Calculated properties

r2SCAN with half a core hole gives an O atom (neighbours Zn at 1.98 Å (which has 3 O), In at 2.08 Å (6 O), In at 2.16 Å (6 O); 3.37 Å from the defect) at an O vacancy (charge 0; the missing O was bonded to 1 In and 2 Zn; nearest metals In at 1.8 Å, Zn at 1.8 Å, Zn at 2.2 Å, Zn at 2.8 Å and In at 3.4 Å) in amorphous In-Ga-Zn-O (In:Ga:Zn = 1:1:2) (broadening = 1 eV, energy calibrated to expt. ZnO peak) (remark: not checked against measurements; a learned potential made the glass) a X-ray absorption cross-section σ at O K-edge peak 1 of 4 of 1.00 Mb, a X-ray absorption cross-section σ at the 2nd of 4 O K-edge peaks of 0.95 Mb, an O K-edge absorption cross section at the 3rd of 4 peaks of 0.69 Mb and an O K-edge NEXAFS peak height (absolute cross section, 4th of 4 peaks) of 0.48 Mb.
LAK with a full core hole on r2SCAN geometries gives an O atom (neighbours In at 2.18 Å (which has 5 O), In at 2.26 Å (6 O), In at 2.27 Å (5 O), In at 2.31 Å (6 O)) in amorphous In-Ga oxide (In:Ga = 3:1) (defect-free, quenched sample 2, 1 eV broadening, energy scale calibrated to ZnO's measured peak) (remark: not checked against measurements; a learned potential made the glass) a X-ray absorption cross-section σ at O K-edge peak 1 of 4 of 0.97 Mb, a X-ray absorption cross-section σ at the 2nd of 4 O K-edge peaks of 0.89 Mb, an O K-edge absorption cross section at the 3rd of 4 peaks of 0.37 Mb and an O K-edge NEXAFS peak height (absolute cross section, 4th of 4 peaks) of 0.39 Mb.
r2SCAN with a full core hole predicts that an O atom (neighbours Zn at 1.92 Å (which has 4 O), In at 2.23 Å (6 O), In at 2.24 Å (5 O), In at 2.38 Å (6 O)) in amorphous InZnO_x (In/Zn = 1/3) (sample 2, generated by quenching, no defect introduced, smeared by 1 eV, energy axis anchored to the peak position measured for ZnO) (remark: not checked against measurements; a learned potential made the glass) has a X-ray absorption cross-section σ at O K-edge peak 1 of 2 of 1.09 Mb and a X-ray absorption cross-section σ at the 2nd of 2 O K-edge peaks of 0.81 Mb.
r2SCAN with half a core hole predicts that the mean spectrum of 8 random O atoms in amorphous In-Ga-Zn-O (In:Ga:Zn = 4:1:1) (sample 4, generated by quenching, no defect introduced, smeared by 1 eV, energy axis anchored to the peak position measured for ZnO) (remark: not checked against measurements; a learned potential made the glass) has a X-ray absorption cross-section σ at O K-edge peak 1 of 2 of 0.91 Mb and a X-ray absorption cross-section σ at the 2nd of 2 O K-edge peaks of 1.06 Mb.
r2SCAN with half a core hole predicts that the mean spectrum of 8 random O atoms in amorphous InGaO_x (In/Ga = 1/1) (sample 1, generated by quenching, no defect introduced, smeared by 1 eV, energy axis anchored to the peak position measured for ZnO) (remark: not checked against measurements; a learned potential made the glass) has a X-ray absorption cross-section σ at O K-edge peak 1 of 2 of 0.90 Mb and a X-ray absorption cross-section σ at the 2nd of 2 O K-edge peaks of 0.86 Mb.
r2SCAN with a full core hole predicts that an O atom (of a hydroxyl; neighbours Zn at 2.06 Å (which has 4 O), In at 2.28 Å (6 O), In at 2.29 Å (6 O); H at 0.972 Å; 0.97 Å from the defect) at interstitial H (charge +1; as a hydroxyl; nearest metals Zn at 2.5 Å, In at 2.6 Å, In at 2.6 Å, Zn at 2.6 Å and Zn at 2.9 Å) in amorphous InZnO_x (In/Zn = 1/1) (broadening = 1 eV, energy calibrated to expt. ZnO peak) (remark: not checked against measurements; a learned potential made the glass; includes a lasting rearrangement of the glass) has a X-ray absorption cross-section σ at O K-edge peak 1 of 2 of 1.45 Mb and a X-ray absorption cross-section σ at the 2nd of 2 O K-edge peaks of 1.01 Mb.
r2SCAN with half a core hole gives an O atom (neighbours In at 2.03 Å (which has 6 O), In at 2.06 Å (5 O), In at 2.11 Å (6 O)) in amorphous In2O3 (sample 3, generated by quenching, no defect introduced, smeared by 1 eV, energy axis anchored to the peak position measured for ZnO) (remark: not checked against measurements; a learned potential made the glass) a X-ray absorption cross-section σ at O K-edge peak 1 of 4 of 0.87 Mb, a X-ray absorption cross-section σ at the 2nd of 4 O K-edge peaks of 0.83 Mb, an O K-edge absorption cross section at the 3rd of 4 peaks of 0.91 Mb and an O K-edge NEXAFS peak height (absolute cross section, 4th of 4 peaks) of 0.77 Mb.
r2SCAN with half a core hole gives an O atom (of a hydroxyl; neighbours In at 2.15 Å (which has 6 O), In at 2.25 Å (6 O), In at 2.51 Å (6 O); H at 0.991 Å; 0.99 Å from the defect) at interstitial H (charge +1; as a hydroxyl; nearest metals In at 2.5 Å, In at 2.7 Å, Ga at 2.7 Å, Ga at 2.9 Å and In at 3.1 Å) in amorphous InGaZnO4 (broadening = 1 eV, energy calibrated to expt. ZnO peak) (remark: not checked against measurements; a learned potential made the glass) a X-ray absorption cross-section σ at O K-edge peak 1 of 2 of 0.96 Mb and a X-ray absorption cross-section σ at the 2nd of 2 O K-edge peaks of 1.40 Mb.
LAK with a full core hole on r2SCAN geometries predicts that an O atom (neighbours Zn at 2.00 Å (which has 4 O), Zn at 2.02 Å (4 O), In at 2.18 Å (5 O), In at 2.25 Å (6 O); 2.7 Å from the defect) at an O vacancy (charge 0; the missing O was bonded to 2 Ga and 1 Zn; nearest metals Ga at 1.4 Å, Ga at 1.7 Å, Zn at 2.0 Å, Zn at 3.0 Å and In at 3.2 Å) in amorphous In-Ga-Zn-O (In:Ga:Zn = 2:1:2) (broadening = 1 eV, energy calibrated to expt. ZnO peak) (remark: not checked against measurements; a learned potential made the glass) has a X-ray absorption cross-section σ at O K-edge peak 1 of 2 of 1.04 Mb and a X-ray absorption cross-section σ at the 2nd of 2 O K-edge peaks of 0.76 Mb.
LAK with a full core hole on r2SCAN geometries gives an O atom (neighbours Zn at 1.94 Å (which has 4 O), In at 2.07 Å (5 O), In at 2.19 Å (6 O), Ga at 2.32 Å (5 O)) in amorphous In-Ga-Zn-O (In:Ga:Zn = 2:1:1) (sample 1, generated by quenching, no defect introduced, smeared by 1 eV, energy axis anchored to the peak position measured for ZnO) (remark: not checked against measurements; a learned potential made the glass) a X-ray absorption cross-section σ at O K-edge peak 1 of 3 of 0.93 Mb, a X-ray absorption cross-section σ at the 2nd of 3 O K-edge peaks of 0.72 Mb and an O K-edge absorption cross section at the 3rd of 3 peaks of 0.62 Mb.
r2SCAN with half a core hole gives an O atom (neighbours Zn at 1.89 Å (which has 4 O), Zn at 1.98 Å (4 O), In at 2.08 Å (6 O), In at 2.32 Å (6 O)) in amorphous In-Ga-Zn-O (In:Ga:Zn = 5:1:3) (sample 3, generated by quenching, no defect introduced, smeared by 1 eV, energy axis anchored to the peak position measured for ZnO) (remark: not checked against measurements; a learned potential made the glass) a X-ray absorption cross-section σ at O K-edge peak 1 of 4 of 0.86 Mb, a X-ray absorption cross-section σ at the 2nd of 4 O K-edge peaks of 0.83 Mb, an O K-edge absorption cross section at the 3rd of 4 peaks of 0.82 Mb and an O K-edge NEXAFS peak height (absolute cross section, 4th of 4 peaks) of 0.94 Mb.
r2SCAN with half a core hole predicts that an O atom (neighbours Zn at 2.01 Å (which has 4 O), In at 2.12 Å (5 O), In at 2.21 Å (6 O), In at 2.33 Å (6 O)) in amorphous In-Ga-Zn oxide (In:Ga:Zn = 4:2:3) (defect-free, quenched sample 1, 1 eV broadening, energy scale calibrated to ZnO's measured peak) (remark: not checked against measurements; a learned potential made the glass) has a X-ray absorption cross-section σ at O K-edge peak 1 of 2 of 1.16 Mb and a X-ray absorption cross-section σ at the 2nd of 2 O K-edge peaks of 1.08 Mb.
LAK with a full core hole on r2SCAN geometries predicts that an O atom (of a hydroxyl; neighbours Ga at 1.92 Å (which has 5 O), Zn at 2.07 Å (4 O), In at 2.52 Å (5 O); H at 0.992 Å; 0.99 Å from the defect) at interstitial H (charge +1; as a hydroxyl; nearest metals Zn at 2.3 Å, Ga at 2.4 Å, Zn at 2.7 Å, In at 2.8 Å and Ga at 2.9 Å) in amorphous In-Ga-Zn oxide (In:Ga:Zn = 3:1:2) (1 eV broadening, energy scale calibrated to ZnO's measured peak) (remark: not checked against measurements; a learned potential made the glass) has an O K-edge peak absorption cross section (single peak) of 1.31 Mb.
r2SCAN with a full core hole predicts that an O atom (neighbours In at 2.09 Å (which has 5 O), In at 2.16 Å (6 O), In at 2.19 Å (6 O), In at 2.38 Å (5 O)) in amorphous In-Ga-Zn-O (In:Ga:Zn = 10:1:1) (sample 4, generated by quenching, no defect introduced, smeared by 1 eV, energy axis anchored to the peak position measured for ZnO) (remark: not checked against measurements; a learned potential made the glass) has a X-ray absorption cross-section σ at O K-edge peak 1 of 2 of 1.51 Mb and a X-ray absorption cross-section σ at the 2nd of 2 O K-edge peaks of 0.65 Mb.
r2SCAN with a full core hole gives an O atom (neighbours Ga at 1.82 Å (which has 4 O), Ga at 1.91 Å (6 O), Zn at 2.00 Å (5 O)) in amorphous In-Ga-Zn-O (In:Ga:Zn = 1:3:2) (sample 1, generated by quenching, no defect introduced, smeared by 1 eV, energy axis anchored to the peak position measured for ZnO) (remark: not checked against measurements; a learned potential made the glass) a X-ray absorption cross-section σ at O K-edge peak 1 of 2 of 1.30 Mb and a X-ray absorption cross-section σ at the 2nd of 2 O K-edge peaks of 0.62 Mb.
LAK with a full core hole on r2SCAN geometries predicts that an O atom (neighbours Zn at 1.96 Å (which has 4 O), Zn at 2.06 Å (5 O), In at 2.08 Å (5 O), Zn at 2.14 Å (4 O)) in amorphous In-Ga-Zn oxide (In:Ga:Zn = 3:1:1) (defect-free, quenched sample 4, 1 eV broadening, energy scale calibrated to ZnO's measured peak) (remark: not checked against measurements; a learned potential made the glass) has a X-ray absorption cross-section σ at O K-edge peak 1 of 4 of 0.82 Mb, a X-ray absorption cross-section σ at the 2nd of 4 O K-edge peaks of 0.73 Mb, an O K-edge absorption cross section at the 3rd of 4 peaks of 0.52 Mb and an O K-edge NEXAFS peak height (absolute cross section, 4th of 4 peaks) of 0.41 Mb.
LAK with a full core hole on r2SCAN geometries predicts that an O atom (neighbours Ga at 1.85 Å (which has 5 O), Ga at 1.94 Å (5 O), Ga at 2.00 Å (5 O)) in amorphous Ga2O3 (sample 3, generated by quenching, no defect introduced, smeared by 1 eV, energy axis anchored to the peak position measured for ZnO) (remark: not checked against measurements; a learned potential made the glass) has a X-ray absorption cross-section σ at O K-edge peak 1 of 2 of 1.38 Mb and a X-ray absorption cross-section σ at the 2nd of 2 O K-edge peaks of 0.83 Mb.
r2SCAN with a full core hole gives an O atom (neighbours Zn at 1.91 Å (which has 4 O), Zn at 1.91 Å (4 O), In at 2.04 Å (5 O)) in amorphous In-Ga-Zn oxide (In:Ga:Zn = 5:1:6) (defect-free, quenched sample 3, 1 eV broadening, energy scale calibrated to ZnO's measured peak) (remark: not checked against measurements; a learned potential made the glass) a X-ray absorption cross-section σ at O K-edge peak 1 of 2 of 1.04 Mb and a X-ray absorption cross-section σ at the 2nd of 2 O K-edge peaks of 0.45 Mb.
r2SCAN with half a core hole predicts that an O atom (neighbours Zn at 1.90 Å (which has 3 O), Ga at 1.93 Å (5 O), In at 2.16 Å (4 O); 2.15 Å from the defect) at an O vacancy (charge +2; the missing O was bonded to 1 In and 3 Zn; nearest metals In at 1.6 Å, Zn at 2.5 Å, Zn at 2.5 Å, Zn at 2.7 Å and Ga at 3.0 Å) in amorphous In-Ga-Zn-O (In:Ga:Zn = 1:1:4) (broadening = 1 eV, energy calibrated to expt. ZnO peak) (remark: not checked against measurements; a learned potential made the glass) has a X-ray absorption cross-section σ at O K-edge peak 1 of 5 of 1.07 Mb, a X-ray absorption cross-section σ at the 2nd of 5 O K-edge peaks of 0.82 Mb, an O K-edge absorption cross section at the 3rd of 5 peaks of 0.86 Mb, an O K-edge NEXAFS peak height (absolute cross section, 4th of 5 peaks) of 0.63 Mb and an O K-edge NEXAFS peak height (absolute cross section, 5th of 5 peaks) of 0.66 Mb.